[ωB97M-V//ωB97X-D3(BJ)] the gas-phase dissociation La(NH2)3⁻ → La(NH2)2 + NH2⁻ (remark: not checked against measurements): dissociation energy at 0 K = 3.57 eV
[ωB97M-V//ωB97X-D3(BJ)] the gas-phase dissociation NiCpF⁺ → NiF + Cp⁺ (remark: not checked against measurements; spin-contaminated): dissociation energy at 0 K = 3.13 eV
[ωB97M-V//ωB97X-D3(BJ)] the gas-phase dissociation TiMeCl⁺ → TiMe + Cl⁺ (remark: not checked against measurements): dissociation energy at 0 K = 10.61 eV
[ωB97M-V//ωB97X-D3(BJ)] gas-phase dissociation ZnEtPh⁺ → ZnPh + C2H5⁺ (remark: not checked against measurements): dissociation energy at 0 K = 2.45 eV
[ωB97M-V//ωB97X-D3(BJ)] the gas-phase dissociation Co(CO)2(NO)(PH3)⁺ → Co(CO)2(NO) + PH3⁺ (remark: not checked against measurements; spin-contaminated): dissociation energy at 0 K = 3.87 eV
[ωB97M-V//ωB97X-D3(BJ)] gas-phase dissociation triaz⁻ → (CH3)2CHNNNC(CH3)2 + H⁻, parent molecule: the neutral radical of the 1,3-diisopropyltriazenido ligand (remark: not checked against measurements): dissociation energy at 0 K = 2.56 eV
[ωB97M-V//ωB97X-D3(BJ)] the gas-phase dissociation SiHF3⁺ → SiHF2⁺ + F (remark: not checked against measurements): dissociation energy at 0 K = 2.38 eV
[ωB97M-V//ωB97X-D3(BJ)] gas-phase dissociation CH2C≡CH⁺ → CH2C⁺ + CH, parent molecule: propargyl radical (remark: not checked against measurements): dissociation energy at 0 K = 9.23 eV
[ωB97M-V//ωB97X-D3(BJ)] the gas-phase dissociation GaCl(OMe)⁺ → GaCl + OCH3⁺ (rearranged) (remark: not checked against measurements): dissociation energy at 0 K = 0.74 eV
[ωB97M-V//ωB97X-D3(BJ)] gas-phase dissociation HSCH2CH2SH⁺ → CH2CH2SH⁺ (rearranged) + SH, parent molecule: 1,2-ethanedithiol (remark: not checked against measurements): dissociation energy at 0 K = 1.24 eV
[ωB97M-V//ωB97X-D3(BJ)] gas-phase dissociation ZnEt(tBu)⁺ → Zn(tBu)⁺ + C2H5 (remark: not checked against measurements): dissociation energy at 0 K = 1.69 eV
[ωB97M-V//ωB97X-D3(BJ)] gas-phase dissociation nOctSH⁻ (in loosely held pieces) → CH3CH2CH2CH2CH2CH2CH2CHSH + H⁻, parent molecule: 1-octanethiol (remark: not checked against measurements; the ion is at best metastable): dissociation energy at 0 K = 2.69 eV
[ωB97M-V//ωB97X-D3(BJ)] gas-phase dissociation Ge2H4⁺ → GeH2⁺ (as loosely held pieces) + GeH2, parent molecule: digermene (remark: not checked against measurements; unsure, as CCSD(T) disagrees): dissociation energy at 0 K = 2.53 eV
[ωB97M-V//ωB97X-D3(BJ)] the gas-phase dissociation GeH3(iBu)⁺ → GeH3 + iBu⁺ (rearranged) (remark: not checked against measurements): dissociation energy at 0 K = 0.32 eV
[ωB97M-V//ωB97X-D3(BJ)] the gas-phase dissociation Al(NEtMe2)⁺ → Al⁺ + NEtMe2 (remark: not checked against measurements; unsure, as CCSD(T) disagrees): dissociation energy at 0 K = 1.89 eV
[ωB97M-V//ωB97X-D3(BJ)] the gas-phase dissociation Sn(OH)(OiPr)⁺ → Sn(OiPr) + OH⁺ (remark: not checked against measurements): dissociation energy at 0 K = 8.28 eV
[ωB97M-V//ωB97X-D3(BJ)] gas-phase dissociation PO(OMe)⁻ → P(OMe) + O⁻ (remark: not checked against measurements): dissociation energy at 0 K = 5.97 eV
[ωB97M-V//ωB97X-D3(BJ)] splitting of TiCl3(NH2)⁺ in vacuum into neutral TiCl3 and the NH2 cation (remark: not checked against measurements; unsure, as CCSD(T) disagrees): dissociation energy at 0 K = 4.43 eV
[ωB97M-V//ωB97X-D3(BJ)] cleavage of free ZrF3⁺ into ZrF2 and F with the charge retained on the F fragment (remark: not checked against measurements; a ground state's spin is unsure): dissociation energy at 0 K = 16.48 eV
[ωB97M-V//ωB97X-D3(BJ)] Te(SH)⁺ + H dissociation pathway of isolated TeH(SH)⁺ (remark: not checked against measurements; a ground state's spin is unsure): dissociation energy at 0 K = 2.67 eV
[ωB97M-V//ωB97X-D3(BJ)] cleavage of free MoCl2(CO)2⁺ into MoCl(CO)2 and Cl with the charge retained on the Cl fragment (remark: not checked against measurements; a ground state's spin is unsure): dissociation energy at 0 K = 8.68 eV
[ωB97M-V//ωB97X-D3(BJ)] splitting of GeF3(NH2)⁺ in vacuum into neutral GeF3 and the NH2 cation (remark: not checked against measurements): dissociation energy at 0 K = 4.15 eV
[ωB97M-V//ωB97X-D3(BJ)] the gas-phase dissociation Ni(CO)2(CNMe)⁺ → Ni(CO)2 + CNMe⁺, CNMe: methyl isocyanide (remark: not checked against measurements; the double hybrid and the other functionals disagree): dissociation energy at 0 K = 6.35 eV
[ωB97M-V//ωB97X-D3(BJ)] cleavage of free CrOBr3⁺ into CrBr3 and O with the charge retained on the O fragment (remark: not checked against measurements; unsure, as CCSD(T) disagrees; the double hybrid and the other functionals disagree; a ground state's spin is unsure): dissociation energy at 0 K = 7.52 eV
[ωB97M-V//ωB97X-D3(BJ)] the gas-phase dissociation ZnMe(SiH3)⁺ → ZnMe + SiH3⁺ (remark: not checked against measurements): dissociation energy at 0 K = 2.35 eV
[ωB97M-V//ωB97X-D3(BJ)] gas-phase dissociation BMe3(NCMe)⁺ → BMe3 + MeCN⁺, NCMe: acetonitrile (remark: not checked against measurements): dissociation energy at 0 K = 3.83 eV
[ωB97M-V//ωB97X-D3(BJ)] gas-phase dissociation AlCl2(dmp)⁺ → AlCl2⁺ + dmp, dmp: 3-dimethylaminopropyl (remark: not checked against measurements): dissociation energy at 0 K = 4.21 eV
[ωB97M-V//ωB97X-D3(BJ)] loss of SiH3 from gas-phase Te(SiH3)2⁺ to form Te(SiH3)⁺ (remark: not checked against measurements): dissociation energy at 0 K = 3.03 eV
[ωB97M-V//ωB97X-D3(BJ)] the gas-phase dissociation SnMe(CF3)⁺ → Sn(CF3) + CH3⁺ (remark: not checked against measurements): dissociation energy at 0 K = 3.61 eV
[ωB97M-V//ωB97X-D3(BJ)] splitting of LaBr2(NH2)⁺ in vacuum into neutral LaBr2 and the NH2 cation (remark: not checked against measurements): dissociation energy at 0 K = 6.76 eV
[ωB97M-V//ωB97X-D3(BJ)] Te(CF3)⁺ + H dissociation pathway of isolated TeH(CF3)⁺ (remark: not checked against measurements): dissociation energy at 0 K = 2.77 eV
[ωB97M-V//ωB97X-D3(BJ)] the gas-phase dissociation MoCpBr⁺ → MoCp + Br⁺ (remark: not checked against measurements): dissociation energy at 0 K = 9.72 eV